Computed values

Compound	Symmetry	Case	Method	Remark	ZPE-uncorrected site energy measured from the r2SCAN-preferred sulfur site (coordination of 5 Ti and 4 Si, host silicon displaced off the lattice sites) [eV]
TiSi2 (titanium disilicide)	Fddd	point defect S(i), alternative low-energy site, S kicks out a host Si atom and occupies its site, coordinated by 5 Ti and 7 Si, 0.06 Å from the nearest ideal Si position, with host Si displaced off-lattice	r²SCAN	not checked against measurements; the lowest interstitial has a host atom off its site, which may take a high barrier to reach	0.08